Formula, Symmetry, Case, Functional, Remark, Result, measured
AlPO4, No. 4, -, DFT (PBEsol), -, formation energy from the elements -2.53 eV atom⁻¹, "AlPO4 (phase not stated): formation enthalpy = -1733.8 kJ/mol (single crystal, 298 K)"
PtNiGe2, Pmn21, "(100) surface, 3.6 Å film", SevenNet-0 (machine-learned potential), -, specific surface energy 0.84 J m⁻², -
HfSnO4, No. 65, -, DFT (PBE), -, lattice constant a 6.847 Å; lattice parameter b 6.897 Å; lattice parameter c 3.223 Å; theoretical density 7.883 g/cm³; mean nearest-neighbour distance 2.093 Å; mean bond length at the Sn site for 6-fold coordination 2.099 Å, -
Au3Ag5, No. 187, "neutral vacant silver site (Va_Ag) (site 2 of 3), 24-atom supercell, Ag-rich conditions", PET-OMat-S (machine-learned potential), -, E_form 0.68 eV, -
TiTa, Cmmm, "(100) surface, 8.1 Å film", DFT (PBEsol), -, mean nearest-neighbour distance 2.731 Å; slab thickness between the outermost nuclei 6.276 Å; separation of the closest pair of atoms 2.698 Å, -
Cd2SbAuTe5, No. 156, -, PBE+D3(BJ), -, "near-Fermi-level density of states (DOS, window half-width ≈ 0.4 eV) 0.436 states/eV per atom", -
In3P2As, No. 21, "neutral vacant phosphorus site (Va_P) (site 1 of 3), periodic cell with 24 atoms", DFT (PBE), -, average outward displacement of the defect's nearest neighbors -0.132 Å; maximum host-atom displacement Δr_max 0.475 Å, -
6H-ZnS, No. 186, "neutral vacant sulfur site (Va_S) (site 2 of 3), 36-atom supercell, Zn-rich conditions", DFT (PBE), -, E_form 1.93 eV, -
NbCrN, No. 129, "copper dopant on a chromium site (Cu_Cr), 25% Cu doping, -1.2% biaxial strain in the (001) plane", DFT (PBE), -, "near-Fermi-level density of states (DOS, window half-width ≈ 0.4 eV) 0.474 states/eV per atom", -
MgAg2La, No. 225, -, DFT (PBEsol), -, theoretical density 6.927 g/cm³; mean nearest-neighbour distance 3.090 Å; lattice constant a 7.136 Å; mean bond length at the Mg site for 8-fold coordination 3.090 Å; mean bond length at the Ag site for 8-fold coordination 3.090 Å, -
Ru2Co3Si5, No. 123, "iridium dopant on a cobalt site (Ir_Co) (14-fold site), 1 in every 12 substituted", DFT (PBEsol), -, substitutional energy 0.46 eV, -
skutterudite RhSb3, -, "lead dopant on an antimony site (Pb_Sb), x_Pb = 8.33%", DFT (PBEsol), -, computed E_LUMO − E_HOMO 0.000 eV, -
Cu2O(111) surface, No. 224, 4.8 Å thick film, rigid-ion Morse (force field), -, specific surface energy 0.72 J m⁻², -
Ga4Te5S, No. 1, -, DFT (PBE), -, formation energy from the elements -0.35 eV atom⁻¹, -
Nb3B2, No. 127, "phosphorus dopant on a boron site (P_B), 1 in every 12 substituted", DFT (PBEsol), doubtful: it includes the strain energy of another functional's geometry, substitutional energy -0.51 eV, -
Pt3Ge, No. 12, -, MACE-MPA-0 (machine-learned potential), -, V/N 15.6 Å^3/atom, -